{"formula": "amorphous InGaZnO4 cooled from the melt at 3 K/ps", "case": "Ga atom (bonded to 4 O; 3.38 Å from the defect) at interstitial H (charge -1; as a hydroxyl; nearest metals Ga at 2.4 Å, Zn at 2.5 Å, Zn at 2.9 Å, Zn at 2.9 Å and Ga at 3.1 Å)", "xc": "LAK on r2SCAN geometries", "remark": "such values missed their lab check; a learned potential made the glass; metals trap two of the electrons, and in HSE06 such forms are almost never as stable as charge +1", "⁷¹Ga quadrupole coupling C_Q (eQV_zz/h) [MHz]": 8.0}